With transition-state theory on optB88-vdW//r2SCAN+rVV10, we obtain for the reaction Mo(CO)6 → Mo(CO)5* + CO* at a full inhibitor layer of CF3COOH (bound by CF3COOH → C2O2F3* + ½ H2; 5.6 per nm²) on bare TiN(100) (1.78 nm² cell, gas at 10 Pa) (remark: not checked against measurements; a surface atom is drawn up, over an unknown barrier; from a constrained structure, not a true saddle; with estimated vibrations) an Arrhenius activation energy of the surface reaction starting from the adsorbed state at 250 °C of 4.61 eV, a decadic logarithm of the rate coefficient in s⁻¹ for reaction out of the adsorbed state at 250 °C of -33.8 and a log10 of the reaction probability at 250 °C of -47.0.

Calculations on MoO2Cl2 adsorbed on a full inhibitor layer of tris(dimethylamino)(methyl)silane (bound by SiMe(NMe2)3 → SiC5H15N2* + C2H6N*; 1.3 per nm²), less one molecule per cell, on bare Mo(110) (1.54 nm² cell) with r2SCAN+rVV10 yield a minimum adsorbate–surface Mo–Mo distance of 2.37 Å, a closest O···Mo contact, O of the molecule to Mo of the surface of 1.99 Å, a Δz of the precursor's Mo from the undisturbed layer's top heavy atom, positive above it of -1.7 Å and a net Bader charge of the adsorbed molecule of -2.24 e.

Calculations on bis(hexafluoroacetylacetonato)copper adsorbed on a full inhibitor layer of butanethiol (bound by BuSH → C4H9S* + ½ H2; 6.1 per nm²), less one molecule per cell, on clean Cu(111) (cell footprint 1.48 nm², gas pressure set to 10 Pa) with transition-state theory on r2SCAN+rVV10 (remark: not checked against measurements; the adsorbed precursor is ionized, so this holds only at about one per cell; with estimated vibrations) yield a log10(θ) at adsorption-desorption equilibrium for the intact molecule, 250 °C, reactions ignored of -4.7.

With r2SCAN+rVV10, we obtain for the reaction O-H* + Hf(NO3)4 → O-Hf(NO3)3* + HNO3 at a full inhibitor layer of butanethiol (bound by BuSH + OH* → C4H9S* + H2O; 3.3 per nm²), less one molecule per cell, on amorphous HfO2 with 6.7 OH per nm² (1.19 nm² cell) (remark: an unconfirmed saddle; one patch of a glass that a learned potential made) a QTAIM charge of the reacting H atom at the transition state of 0.64 e and a QTAIM charge of the reacting Hf atom at the transition state of 2.73 e.

Calculations on the reaction Ru(dmpd)* + H2 → RuH(dmpd)* + H* (with that H on an atom that held the fragment) on amorphous MoO3 with 4.1 OH per nm² (a model of molybdenum's native oxide), carrying the product of O-H* + Ru(dmpd)2 → O-Ru(dmpd)* + Hdmpd (1.46 nm² cell) with optB88-vdW//r2SCAN+rVV10 (remark: not checked against measurements; from a constrained structure, not a true saddle; one patch of a glass that a learned potential made; the precursor's own reaction is doubtful) yield a barrier height measured from the adsorbed state of 1.09 eV and an E_TS − E(separated reactants) of 0.93 eV.

Calculations on bis(acetylacetonato)dioxomolybdenum adsorbed on a full inhibitor layer of acetylacetone (enol) (bound by Hacac + OH* → C5H7O2* + H2O; 3.6 per nm²), less one molecule per cell, on amorphous Al2O3 with 7.2 OH per nm² (1.11 nm² cell) with optB88-vdW//r2SCAN+rVV10 (remark: not checked against measurements; crowded by its periodic images; one patch of a glass that a learned potential made; the slab has a lower form) yield an E_ads of the molecule (negative = bound) of -1.39 eV.

Calculations on the reaction N-H* + Ru(EtCp)2 → N-Ru(EtCp)* + EtCpH (Ru(EtCp)2 = bis(ethylcyclopentadienyl)ruthenium) at a full inhibitor layer of (3-aminopropyl)triethoxysilane (bound by APTES → SiC9H22NO3* + H*; 1.7 per nm²), less one molecule per cell, on amorphous Si3N4 surface with 4.3 NH2 nm⁻² and 4.3 NH nm⁻² (cell footprint 1.16 nm², gas pressure set to 10 Pa) with transition-state theory on r2SCAN+rVV10 (remark: not checked against measurements; an unconfirmed saddle; its edge-sharing tetrahedra may be unusually reactive; one patch of a glass that a learned potential made; the separated products may be too high; the slab has a lower form; with estimated vibrations) yield a lg(r_net / s⁻¹) per site, competing pathways excluded, T = 150 °C of -20.6, a lg(r_net / s⁻¹) per site, competing pathways excluded, T = 250 °C of -16.0 and a lg(r_net / s⁻¹) per site, competing pathways excluded, T = 350 °C of -12.9.

Calculations on the reaction Hf(NMe2)4 → Hf(NMe2)3* + NMe2* (Hf(NMe2)4 = tetrakis(dimethylamido)hafnium) on bare cubic TaN(100), distorted (1.54 nm² cell) with optB88-vdW//r2SCAN+rVV10 (remark: not checked against measurements; a structure isn't fully relaxed; its electronic state is in doubt; the ideal slab's distortion is peculiar to this cell) yield an energy change of reaction from isolated reactants to adsorbed products of -3.87 eV.

Calculations on the reaction N-H* + MoOCl4 → N-MoCl4(OH)* on α-cristobalite SiO2(101) with a surface NH2 density of 4.9 nm⁻² (1.63 nm² periodic slab model) with HSE06-D3(BJ)//r2SCAN+rVV10 (remark: not checked against measurements; includes a surface proton's move; other bonds change too; the slab has a lower form; the surface is metastable, as it has a lower form) yield an energy change of reaction from isolated reactants to adsorbed products of 0.10 eV.

Calculations on the reaction [C6H6N]* + HfCl4 → Cl* + [C6H6N]HfCl3 at a full inhibitor layer of aniline (bound by aniline → C6H6N* + ½ H2; 3.0 per nm²) on clean Rh(111) (0.99 nm² periodic slab model) with optB88-vdW//r2SCAN+rVV10 (remark: not checked against measurements; from a constrained structure, not a true saddle; its electronic state is in doubt; r2SCAN+rVV10's magnetism here may be an artefact) yield an E_TS − E(separated reactants) of -0.81 eV and a barrier height measured from the adsorbed state of 0.43 eV.

Calculations on HfCl4 adsorbed on W(110), with half a layer of O in threefold hollows (2×1) (1.13 nm² cell) with r2SCAN+rVV10 yield a closest Hf···W contact, Hf of the molecule to W of the surface of 3.17 Å.

With r2SCAN+rVV10, we obtain for the reaction Si-H* + Hf(MeCp)2Me(OMe) → Si-Me* + HfH(MeCp)2(OMe) (Hf(MeCp)2Me(OMe) = methoxo(methyl)bis(methylcyclopentadienyl)hafnium) on H-passivated Si(110) with a single H bonded to every outermost Si atom (1.25 nm² periodic slab model) a d_TS(Si–C) of the bond formed in the reaction of 1.96 Å, a d_TS(Hf–H) of the bond formed in the reaction of 2.98 Å, a Si–H separation at the saddle point for the bond that breaks of 1.62 Å and a lower bound on the imaginary frequency of the transition state of 84 cm-1.

Calculations on the reaction C6H11* + H2O → C6H12O + H* at a full inhibitor layer of 3-hexyne (bound by hexyne + H* → C6H11*; 2.8 per nm²) on wz-CoO(0001) with 5.7 bridging OH nm⁻², as a model of the native oxide on cobalt (1.40 nm² periodic slab model) with HSE06-D3(BJ)//r2SCAN+rVV10 (remark: r2SCAN+rVV10 missed its lab check on layers' densities and losses; a higher saddle may lie on the way; a lower path may exist; includes a rearrangement of the surface) yield a barrier height measured from the adsorbed state of 2.28 eV.

Calculations on the reaction Cl* + PH2(tBu) → PH(tBu)* + HCl (PH2(tBu) = (tert-butyl)phosphine) on Si0.5Ge0.5(100)-(2×1):Cl (1 Cl per dimer atom) (1.22 nm² periodic slab model) with ωB97M-V//r2SCAN+rVV10 (remark: not checked against measurements; one random arrangement of the alloy; the gaseous product is hardly bound there) yield an energy change of reaction from isolated reactants to adsorbed products of 0.27 eV.

Calculations on the initial uptake of tris(tert-butoxy)(hydroxy)silane with no inhibitor on bare Cu(111) vs. a-SiO2 (4.1 OH/nm²) (10 Pa precursor partial pressure) with transition-state theory on r2SCAN+rVV10 (no better than guessing on published processes) (remark: this method missed its lab check on sticking probabilities; first steps on ideal surfaces, not a film's selectivity; one patch of a glass that a learned potential made; the limits are for a further step that takes 1 s or no time; the slab has a lower form; this approach missed its lab check on selectivity) yield a lower bound on the base-10 logarithm of the uptake rate on Cu(111) relative to SiO2 at 150 °C of -0.1, a lower bound on the base-10 logarithm of the uptake rate on Cu(111) relative to SiO2 at 250 °C of 4.2, a lower bound on the base-10 logarithm of the uptake rate on Cu(111) relative to SiO2 at 350 °C of 3.9, an upper limit of the common logarithm of the uptake rate on Cu(111) divided by that on SiO2, 150 °C of 4.1, an upper limit of the common logarithm of the uptake rate on Cu(111) divided by that on SiO2, 250 °C of 5.6 and an upper limit of the common logarithm of the uptake rate on Cu(111) divided by that on SiO2, 350 °C of 5.7.

With optB88-vdW//r2SCAN+rVV10, we obtain for the reaction [C5H14NSi]* + Ru(EtCp)2 → EtCp* + [C5H14NSi]Ru(EtCp)* (Ru(EtCp)2 = bis(ethylcyclopentadienyl)ruthenium) at a full inhibitor layer of (dimethylamino)trimethylsilane (bound by SiMe3(NMe2) → SiC5H14N* + ½ H2; 2.2 per nm²) on clean Ru(10-10) (0.92 nm² periodic slab model) (remark: not checked against measurements; from a constrained structure, not a true saddle; its electronic state is in doubt; r2SCAN+rVV10's magnetism here may be an artefact) an E_TS − E(separated reactants) of 3.65 eV and a barrier height measured from the adsorbed state of 4.99 eV.